Task: estimate the r2SCAN meta-GGA result for Pb substituting for Ge in Pd6Ge2As [P31m] (1 in 12).
Answer: N(E) within ~0.4 eV of EF 0.257 states/eV per atom

Q: What does r²SCAN+rVV10 give for CoNi2Al4 [R-3m]?
A: The formation energy is -0.60 eV/atom.

Q: What does r2SCAN meta-GGA give for FePtNi2 [I4/mmm]?
A: The N(E) within ~0.2 eV of EF is 0.823 states/eV per atom, the avg. Fermi velocity vF is 2.888 10⁵ m/s, the electron spin polarization in an energy window around EF is -65.15 % and the highest spin magnetic moment among all atomic sites is 3.207 μ_B.

Q: What does PET-OMat-S (machine-learned potential) give for Hf2ZrNi3Ga3 [Amm2]?
A: The bulk modulus is 142 GPa.

Q: What does DFT (PBEsol) give for TaRuCu2 [I4/mmm]?
A: The elastic constant C13 is 170.2 GPa, the elastic constant C33 is 284.5 GPa, the elastic constant C44 is 127.0 GPa, the VRH Poisson's ratio is 0.348, the vL (polycrystal) is 5.094 km s⁻¹ and the polycrystalline shear wave velocity is 2.460 km s⁻¹.

Q: What does DFT (PBEsol) give for Ti2Au [I4/mmm]?
A: The N(E) within ~0.4 eV of EF is 0.780 states/eV per atom.

Q: What does HSE06 hybrid DFT give for the (001) surface of NiHfAs2 [Pnma] (19.4 Å film)?
A: The N(E) within ~0.2 eV of EF is 0.310 states/eV per atom.

Q: What does DFT-LDA give for Fe6AlGe [P-6m2]?
A: The N(E) within ~0.4 eV of EF is 0.860 states/eV per atom, the electron spin polarization in an energy window around EF is -27.78 % and the highest spin magnetic moment among all atomic sites is 2.201 μ_B.

Q: What does DFT-LDA give for a γ-MnO2(001) slab [C2/m] (15.0-Å-thick slab) (remark: not the ground state)?
A: The electron affinity is 6.92 eV.
Experiment gives MnO2 (β, P42/mnm) an electron affinity of 5.29 eV (pyrolytic, high vacuum after heat treatment).

Q: What does vdW-DF3-opt2 give for Y2CuAgSe4 [Pm]?
A: The theoretical electronic band gap is 1.06 eV.

Task: estimate the HSE06+D3(BJ) result for a neutral Bi vacancy (site 2 of 2) in InBi4Se7 [P-3m1] (36-atom cell, from the pure elements) (remark: doubtful: it includes the strain energy of another functional's geometry).
Answer: formation energy 3.27 eV

Q: What does r2SCAN meta-GGA give for In_Ge in Ca2GeO4 [Fddd] (1/4 substitution)?
A: The lattice parameter a is 6.401 Å, the b lattice parameter is 10.32 Å, the unit cell dimension c is 12.18 Å, the doped-site bond distance d_avg, averaged over the 4 nearest neighbours is 2.013 Å and the relative variation of the volume per atom is 3.125 %.

Task: estimate the B3LYP result for O_N in Ba2NH [R3m] (1/7 substitution) (remark: doubtful).
Answer: total spin magnetic moment of the cell 0.250 μ_B and highest spin magnetic moment among all atomic sites 0.005 μ_B

Q: What does r2SCAN meta-GGA give for Sc2Cd [Fmmm]?
A: The cell volume per atom is 23.0 Å3/atom.

Q: What does DFT (PBEsol) give for neutral Va_Hf (14-fold site) in Hf6Zr2Mn [P-62m] (calculated in a cell of 27 atoms)?
A: The N(E) within ~0.4 eV of EF is 1.202 states/eV per atom.

Q: What does DFT (PBEsol) give for As_P (site 3 of 5) in InGa3AlP5 [Imm2] (As doping level: 10%)?
A: The theoretical largest gap near EF is 1.206 eV and the theoretical gap between the highest occupied and lowest unoccupied levels is 1.206 eV.

Task: estimate the PET-OMat-S (machine-learned potential) result for Ta5VCo10 [Immm].
Answer: formation energy -0.19 eV/atom

Q: What does HSE06 hybrid DFT give for a Co5Pd(10-10) slab [P-3m1] (8.8-Å-thick slab) (remark: doubtful: the cells may be in different spin or electronic states, so their differences needn't come from the stated change)?
A: The E_vac − EF is 4.24 eV.

Q: What does r2SCAN meta-GGA give for a neutral S interstitial in CoS2O6F2 [P-3] (33-atom cell)?
A: The total spin magnetic moment of the cell is 9 μ_B and the highest spin magnetic moment among all atomic sites is 2.667 μ_B.

Q: What does r²SCAN+rVV10 give for a Fe3As(0001) slab [P6_3/mmc] (4.2-Å-thick slab)?
A: The E_vac − EF is 4.52 eV.

Task: estimate the SevenNet-0 (machine-learned potential) result for Ti5Ni3 [P4/mmm].
Answer: elastic constant C44 31.21 GPa, VRH Poisson's ratio 0.411, vL (polycrystal) 5.473 km s⁻¹, polycrystalline shear wave velocity 2.129 km s⁻¹ and θD from elastic constants 297.2 K

Task: estimate the HSE06 hybrid DFT result for GaAlTe3 [Cc].
Answer: formation energy -0.49 eV/atom

Q: What does r²SCAN0 give for V2Si2O7 [C2/m]?
A: The theoretical gap between the highest occupied and lowest unoccupied levels is 4.152 eV and the highest spin magnetic moment among all atomic sites is 1.700 μ_B.

Q: What does TM give for a neutral Mg vacancy (site 1 of 5) in Mg14InSn [P4/mmm] (32-atom cell, from the pure elements) (remark: doubtful: it includes the strain energy of another functional's geometry)?
A: The formation energy is 0.94 eV.